Q: What does vdW-DF3-opt1 give for a neutral Rh vacancy in Hf3Rh2NiGa3 (P31m) (27-atom cell, from the pure elements) (remark: doubtful: it includes the strain energy of another functional's geometry)?
A: The E_f is 2.8 eV.